Calculated properties

Sc3 Sn1(30-31) surface (space group P63/mmc, #194) by r²SCAN => work function 3.6 eV
Al4 Co1 Gd1(101) surface (space group Pmma, #51) by r²SCAN => work function 3.8 eV
Ge3 Pt1 Sc3(10-1) surface (space group C2/m, #12) by r²SCAN => work function 3.5 eV
Al4 Fe1 Gd1(211) surface (space group Pmma, #51) by r²SCAN => work function 4.1 eV
Ru2 Si2 Th1(105) surface (space group I4/mmm, #139) by r²SCAN => work function 3.6 eV
Ba1 C1 Mn1(001) surface (space group P4/nmm, #129) by r2SCAN+rVV10 => work function 3.1 eV
Rh1 Zr5(111) surface (space group Cmcm, #63) by r²SCAN => work function 3.5 eV
Co1 Ge1 Hf1(112) surface (space group Pnma, #62) by r²SCAN => work function 4.3 eV
Au1 Ba1(001) surface (space group Pnma, #62) by r²SCAN => work function 2.3 eV
Be3 Fe1(221) surface (space group Pm-3m, #221) by r²SCAN => work function 4.6 eV
Ge2 Rh1 Sm2(20-1) surface (space group C2/m, #12) by r²SCAN => work function 2.8 eV
TiTaRu2 (space group Fm-3m), (111) surface by r²SCAN => work function 3.6 eV
B2 La1 Rh3(11-22) surface (space group P6/mmm, #191) by r²SCAN => work function 3.4 eV
Nb1 Si1 Ti2(130) surface (space group P42/n, #86) by GGA-PBEsol => work function 3.8 eV
Zr2FeCo3 (space group R-3m), (12-32) surface by r²SCAN => work function 3.8 eV
Zr2ZnAs (space group P21/m), (012) surface by r²SCAN => work function 4.0 eV
Co1 Ni1 Sc1 Sn1(110) surface (space group F-43m, #216) by r²SCAN => work function 4.0 eV
Ni2GaAs (space group P21/c), (110) surface, no spin by r²SCAN => work function 4.8 eV
ThOs2Ge2 (space group I4/mmm), (103) surface by r²SCAN => work function 4.4 eV
In2 Nd1 Rh1(112) surface (space group Cmcm, #63) by GGA-PBEsol => work function 4.0 eV
Ba4 Cl1 S3(201) surface (space group Cmmm, #65) by r²SCAN => work function 1.3 eV
Au1 Ga1(110) surface (space group Pnma, #62) by r²SCAN => work function 4.5 eV
CsCl-type AuZn(211) surface by r²SCAN => work function 4.7 eV
Na13 Pb2(012) surface (space group P-1, #2) by r²SCAN => work function 2.7 eV